Simulation summary

compound & symmetry & system & theory & result \\
\hline
SrAl$_4$ & I4/mmm, #139 & - & DFT (PBEsol) & density of states within about 0.2 eV of the Fermi level 0.255 states/eV per atom \\
RuCoNi2Si8 & P4/mmm & - & DFT (r2SCAN) & density of states within about 0.4 eV of the Fermi level 0.281 states/eV per atom \\
RuCoNiSi$_6$ & Imm2, #44 & - & PET-OMat-S (machine-learned potential) & volume 14 Å³ per atom \\
β-germanium(IV) nitride & P6$_3$/m, #176 & (0001) face, 7.8 Å film & PBE0@PBE & electron affinity 4.6 eV \\